dissociation of adsorbed CH2N into CH2* and N* on Al-terminated NiAl(100); harmonic transition-state theory on r²SCAN+rVV10//rev-vdW-DF2 (remark: the same calculation in rev-vdW-DF2 missed its lab check on barriers); base-10 logarithm of the forward reaction rate constant in s⁻¹ at 200 °C: -0.2; base-10 logarithm of the forward reaction rate constant in s⁻¹ at 300 °C: 2.2; base-10 logarithm of the forward reaction rate constant in s⁻¹ at 400 °C: 3.9; common logarithm of the rate constant of the back reaction in s⁻¹ per site, at 300 °C and unit coverages: -9.0
a-SiO2 (4.1 OH/nm²), band of the rock of CH2 bonded to C and N (mixed with the rock of CH3 bonded to C; 2 modes per cell) at the reacting site after the step O-H* + SiMe3(NEt2) → O-SiMe2(NEt2)* + CH4, simulation cell of 1.5 nm²; r²SCAN+rVV10 (remark: such values missed their lab check in r2SCAN+rVV10; one small patch, and a learned potential made the glass; the product may have lower forms); harmonic wave number of the lowest-energy mode in the band: 785 cm-1; harmonic wavenumber of the highest mode in the band: 794 cm-1